Calculated properties

With r2SCAN, we obtain for Rb2InGe4As7 (space group Cm) a calculated energy band gap of 0.00 eV.

Calculations on Ga4GeSb2Te (space group #121) with r2SCAN yield a modulus of elasticity in shear of 34 GPa and a Young modulus of 84 GPa.

Calculations on BiLa2N (space group #129) with r2SCAN yield a magnetization M of 0.00 μB/atom.

With r2SCAN, we obtain for GeRhY (space group #62) a D_calc of 7.82 g cm⁻³, an energy above the convex hull of competing phases of -31 meV atom⁻¹, a cohesive energy (E_coh) of 5.53 eV atom⁻¹ and an electronic density of states at the Fermi level N(E_F) of 0.40 per eV per atom.

Calculations on NaAlSe2 (space group I4/mcm) with r2SCAN yield a D_calc of 3.73 g cm⁻³, an energy above the convex hull of competing phases of 24 meV atom⁻¹ and a cohesive energy (E_coh) of 3.64 eV atom⁻¹.

Calculations on an AuNb6Ta(211) slab (space group #200) with r2SCAN yield a work function of 3.90 eV.

Calculations on MnP-type platinum silicide with r2SCAN yield an incompressibility of 188 GPa.

With the study of a defect (r2SCAN+rVV10, along one configuration coordinate), we obtain for Na incorporated on the In sublattice in InP (indium phosphide) a FWHM of the defect emission band at 300 K of 0.30 eV and a Huang-Rhys factor of the defect of 14.8.